Calculated properties

compound, case, method, remark, C_Q(¹⁷O) [MHz]
InGaZnO4 in the amorphous state, "O atom (bonded to 1 In, 1 Ga and 2 Zn; 3.39 Å from the defect) at an O vacancy (charge +2; the missing O was bonded to 2 Ga and 1 Zn; nearest metals Ga at 2.3 Å, Zn at 2.6 Å, Ga at 3.0 Å, Ga at 3.4 Å and Zn at 3.4 Å)", HSE06 on r2SCAN geometries, such values missed their lab check; a learned potential made the glass, 2.08